DFT results

(100)-oriented ordered MgSn0.5Ge0.5Sb2 surface (I-4, no. 82) by DFT (r2SCAN) => E_surf 0.55 J/m^2